DFT results

[RPBE ΔSCF on r²SCAN+rVV10 geometries] H/Ru(0001) (1 ML, fcc hollow), surface Ru atom (bonded to 2 H and 9 Ru, and to C of the adsorbate; 0.1 Å above the adsorbate-free surface's top heavy atom) beside reacted C2H2 (turned into C2H3 (with H from the slab, on Ru)), areal coverage of 0.99 per square nanometer (remark: other products may be lower): Ru 3d5/2 XPS peak position on a Fermi-referenced binding-energy scale calibrated with one measured line = 280.02 eV, Ru 3d5/2 core-level shift with respect to the substrate line = 0.02 eV